Rh (metallic rhodium) in Fm3̄m, In substituting for Rh at the unstable stacking fault for 1/6[112̄] slip on (111); RPBE on r²SCAN geometries (remark: not checked against measurements); ΔE_seg (site adjacent to the fault plane, nearest position, negative = segregation favored): -0.173 eV
Cu (copper) in Fm3̄m, Mo substituting for Cu at the unstable stacking fault for 1/6[112̄] slip on (111); RPBE on r²SCAN geometries (remark: not checked against measurements); ΔE_seg (site adjacent to the fault plane, nearest position, negative = segregation favored): 0.013 eV; segregation energy at the lowest-energy site near the fault (negative = bound): -0.005 eV
B in place of one Ti atom 2.8 Å below the Si/Ti-terminated C54-TiSi2(131) surface, axes a < b < c, B relaxes off the site; rev-vdW-DF2 (remark: this method missed its lab check on pure metals; a host atom moved far off its site; metastable, as the impurity lies lower away from the site; reference state: metastable, as the impurity lies lower away from the site); E_segr from a like site at 4.6 Å depth to this site (negative if exothermic): -0.63 eV
SiC (carborundum) in F4̄3m, interstitial hydrogen at a (110) antiphase domain boundary, after shear displacement parallel to the boundary plane, starting from the ideal structure, defect charge q = +1; DFT-r2SCAN (remark: not checked against measurements); segregation energy at the lowest-energy site in the fault (negative = bound): -0.840 eV
GaN (gallium(III) nitride) in P6₃mc, Sn_Ga at the ESF on the (0001) plane, charge state +1; DFT-r2SCAN (remark: not checked against measurements); dopant segregation energy at the site closest to the fault plane, taken from the side of the polar fault with the lower dopant energy, negative values meaning segregation is favored: 0.113 eV; dopant segregation energy at the most favorable site near the fault, taken from the side of the polar fault with the lower dopant energy, negative values meaning segregation is favored: 0.017 eV
Al (aluminium) in Fm3̄m, Ca substituting for Al at an intrinsic stacking fault (ISF) on (111); r²SCAN (VASP) (remark: not checked against measurements); ΔE_seg (site adjacent to the fault plane, nearest position, negative = segregation favored): -0.255 eV
Zr (zirconium) in P6₃/mmc, La substituting for Zr at the I2 intrinsic stacking fault on (0001); PBEsol on r²SCAN geometries (remark: not checked against measurements); ΔE_seg (site adjacent to the fault plane, nearest position, negative = segregation favored): -0.208 eV
InSb (indium(III) antimonide) in F4̄3m, He interstitial at the (111) intrinsic stacking fault, charge state 0; HSE06 on r²SCAN geometries (VASP) (remark: not checked against measurements); segregation energy at the lowest-energy site in the fault (negative = bound): -0.100 eV
Ru in P63/mmc, Sn on Ru's site at the top of the slip by 1/3[-12-10] on (10-10); PBEsol on r²SCAN geometries (remark: not checked against measurements); ΔE_seg (site adjacent to the fault plane, nearest position, negative = segregation favored): -0.754 eV; segregation energy at the lowest-energy site near the fault (negative = bound): -0.755 eV
platinum replacing one silicon atom in the topmost atomic plane of the cobalt/silicon-terminated (100) surface of CoSi; BEEF-vdW on rescaled rev-vdW-DF2 geometries (remark: the same calculation in rev-vdW-DF2 missed its lab check on pure metals); E_segr from a like site at 4.4 Å depth to this site (negative if exothermic): -0.96 eV
InP (indium(III) phosphide) in F4̄3m, substitutional Bi on the P sublattice at an anti-phase boundary on (110), after shear displacement parallel to the boundary plane, starting from the ideal structure, defect charge q = 0; PBEsol on r²SCAN geometries (remark: not checked against measurements; the reference site may not be converged); ΔE_seg (site adjacent to the fault plane, nearest position, negative = segregation favored): -0.186 eV
InN in P63mc, Si on In's site at the inversion domain boundary of the type IDB* on (10-10), charge +1; PBEsol on r²SCAN geometries (remark: not checked against measurements); ΔE_seg (site adjacent to the fault plane, nearest position, negative = segregation favored): -0.044 eV; segregation energy at the lowest-energy site near the fault (negative = bound): -0.209 eV
GaSb in F-43m, N on Sb's site at the intrinsic stacking fault on (111), charge 0; PBEsol on r²SCAN geometries (remark: not checked against measurements); ΔE_seg (site adjacent to the fault plane, nearest position, negative = segregation favored): 0.016 eV; segregation energy at the lowest-energy site near the fault (negative = bound): 0.001 eV
TiN (titanium mononitride) in Fm3̄m, Ga replacing Ti at the metal-centered coherent twin boundary (cations on the twin plane), (111),; PBEsol on r²SCAN geometries (remark: not checked against measurements); ΔE_seg (site adjacent to the fault plane, nearest position, negative = segregation favored): 0.735 eV; segregation energy at the lowest-energy site near the fault (negative = bound): -0.105 eV
Ni in place of one Pd atom in the top plane of the Pd(111) surface; RPBE on rescaled rev-vdW-DF2 geometries (remark: the same calculation in rev-vdW-DF2 missed its lab check on pure metals; magnetic, but relaxed without spin; reference state: magnetic, but relaxed without spin); E_segr from a like site at 4.5 Å depth to this site (negative if exothermic): 0.22 eV
Sc-terminated ScSi(010) slab with Ge substituted at one Sc site 2.6 Å below the surface, axes c < a < b; rev-vdW-DF2 (remark: this method missed its lab check on pure metals; run without spin, though it may be magnetic; reference state: run without spin, though it may be magnetic); E_segr from a like site at 4.8 Å depth to this site (negative if exothermic): -0.21 eV
ZnTe in F-43m, Ag on Zn's site at the coherent twin boundary on (111), a rotation twin, charge -1; PBEsol on r²SCAN geometries (remark: not checked against measurements); dopant segregation energy at the site closest to the fault plane, taken from the side of the polar fault with the lower dopant energy, negative values meaning segregation is favored: 0.001 eV
Pt in Fm-3m, interstitial C at the intrinsic stacking fault on (111); RPBE on r²SCAN geometries (remark: not checked against measurements); segregation energy at the lowest-energy site in the fault (negative = bound): -0.173 eV
Ir (iridium) in Fm3̄m, Fe substituting for Ir at the unstable stacking fault for 1/6[112̄] slip on (111); DFT-r2SCAN (remark: not checked against measurements); ΔE_seg (site adjacent to the fault plane, nearest position, negative = segregation favored): -0.090 eV; change in fault energy per 1% of sites, estimated for a dilute random solid solution: -6.9 mJ/m²
Sn substituting for one Co atom at a depth of 0.7 Å in Si-terminated CoSi₂(111), structural relaxation displaces tin from the site; rev-vdW-DF2 (remark: this method missed its lab check on pure metals; the thin clean slab is slightly more stable with its upper planes slid; reference state: metastable, as a structure with a displaced host atom lies lower); E_segr from a like site at 3.8 Å depth to this site (negative if exothermic): -2.59 eV
AlN (aluminium nitride) in F4̄3m, Y substituting for Al at an intrinsic stacking fault (ISF) on (111), charge state 0; r²SCAN (VASP) (remark: not checked against measurements); ΔE_seg (site adjacent to the fault plane, nearest position, negative = segregation favored): -0.067 eV; segregation energy at the lowest-energy site near the fault (negative = bound): -0.142 eV; change in the fault energy per 1% of sites (of the Al sites, estimated for a dilute random solution): -8.0 mJ/m²
Ge (germanium) in Fd3̄m, Al_Ge at the ESF on the (111) plane, net charge 0, dopant plus its carrier, as at high doping levels; r²SCAN (VASP) (remark: not checked against measurements); ΔE_seg (site adjacent to the fault plane, nearest position, negative = segregation favored): -0.024 eV
BN (boron nitride) in F4̄3m, Na in an interstitial site at the coherent twin boundary with (111) twin plane, rotation twin, q = +1; HSE06 on r²SCAN geometries (remark: not checked against measurements); minimum segregation energy over sites in the planar fault, for the side of the polar fault on which the defect has the lower energy, negative if bound to the fault: -1.950 eV
WSi₂ (tungsten silicide) in I4/mmm, tantalum on the tungsten sublattice at the (110) stacking fault, 1/4[11̄1] translation across the fault plane; RPBE on r²SCAN geometries (remark: not checked against measurements); ΔE_seg (site adjacent to the fault plane, nearest position, negative = segregation favored): -0.065 eV; segregation energy at the lowest-energy site near the fault (negative = bound): -0.107 eV